| crystal | case | functional | remark | thermodynamic charge-state transition energy (+1/0) measured from the valence band top of amorphous La$_2$O$_3$ [eV] | conduction band minimum of amorphous La$_2$O$_3$ minus the (+1/0) charge transition level [eV] | thermodynamic charge-state transition energy (+1/0) measured from the valence band top of amorphous SiO$_2$ [eV] | conduction band minimum of amorphous SiO$_2$ minus the (+1/0) charge transition level [eV] |
|---|---|---|---|---|---|---|---|
| H interstitial near the amorphous La$_2$O$_3$/amorphous SiO$_2$ interface | 3.5 Å from interface 2 in a-SiO$_2$, bonded to 1 O for q = +1 and to 1 Si for q = -1 | HSE06 | one site in one model; one charge is only metastable; includes a wider rearrangement of the stack; this method missed its lab check | 4.84 | -0.12 | 7.04 | 0.43 |